## 1:1:1 Cl/F/H-terminated 3C-SiC(111) (Si face, −2% strain)
HSE results
electron affinity: 5.36 eV

## CCH/CN/H-terminated 3C-SiC(111) (1:1:1 site ratio, C face, ε = +2.6%)
r²SCAN results
electron affinity: 5.61 eV